r2SCAN meta-GGA predicts that the silver aluminum lead selenide AgAlPbSe₄ in I4̄ has a CBM effective mass of 0.15 m_e.
r²SCAN+rVV10 predicts that Cs3RbS2 in P-4m2 has a CBM effective mass of 0.36 m_e.
DFT-LDA gives the indium gallium nitride InGaN₂ in P3̄m1 (on the lattice of InAlN2) a CBM effective mass of 0.12 m_e.
PBEsol+D3(BJ) gives C22H15Cl2O6P in P1 (remark: doubtful) a CBM effective mass of 5.19 m_e.
LMBJ predicts that the lutetium hafnium niobium oxide LuHf₂NbO₈ in I4̄m2 has a CBM effective mass of 1.50 m_e.
rVV10 gives C₁₀H₄Cl₅NO₂S in P1̄ (-2% uniaxial strain along [001]) a CBM effective mass of 4.00 m_e.
HSE06+D3 predicts that C₆H₁₀S₂ in P2₁/c (-1.5% biaxial strain in the (001) plane) has a CBM effective mass of 0.79 m_e.
DFT-LDA gives HfGeO4 in P-4m2 a CBM effective mass of 0.26 m_e.
HSE06 hybrid DFT gives Y4Hf3Ti3O18 in Cm a CBM effective mass of 1.12 m_e.
TASK predicts that the lithium strontium selenide Li₂SrSe₂ in P3̄m1 has a CBM effective mass of 0.61 m_e.
mBEEF predicts that tetragonal barium tungstate (remark: doubtful) has a CBM effective mass of 2.99 m_e.
DFT-LDA predicts that the gallium aluminum antimonide GaAlSb₂ in Cm has a CBM effective mass of 0.04 m_e.
rev-vdW-DF2 gives TiS3 in P21/m (+3% shear strain between [010] and [001]) (remark: doubtful: the gap is so narrow that the bands may be inverted) a CBM effective mass of 0.84 m_e.
DFT-LDA predicts that GaAl3N4 in P-43m has a CBM effective mass of 0.43 m_e.
HSE06 hybrid DFT predicts that rhombohedral BiAlO₃ (+1% biaxial strain in the (10-10) plane) (remark: doubtful) has a CBM effective mass of 0.35 m_e.
PBEsol+D3 gives C₄H₄Cl₂ in P1̄ (at 6 GPa) a CBM effective mass of 0.76 m_e.
rMS-RPBEl predicts that B1 In1 N2 in P3m1 has a CBM effective mass of 0.16 m_e.
revTPSS gives the scandium copper sulfide ScCuS₂ in R3̄m a CBM effective mass of 0.68 m_e.
AM05 gives cubic CaSiO3 perovskite in Pm-3m a CBM effective mass of 0.38 m_e.
DFT (PBEsol) predicts that OsTlBr6 in R-3m (-0.75% uniaxial strain along [11-20]) (remark: doubtful) has a CBM effective mass of 1.03 m_e.
r2SCAN meta-GGA gives rhombohedral perovskite lanthanum gallate a CBM effective mass of 0.49 m_e.
OFR2 gives Br1 C1 N1 in P4/nmm a CBM effective mass of 0.74 m_e.
TPSS gives Ge1 S6 Sn2 in P3̄m1 a CBM effective mass of 0.50 m_e.
DFT (PBEsol) gives S2 Se1 Te1 Zn4 in I4̄2m a CBM effective mass of 0.13 m_e.